DFT results

When a (010)-oriented surface of Ni₂GeSi (P2₁/m) (3.4 Å slab) is calculated with DFT (LDA), the calculated E_gap is 0.00 eV.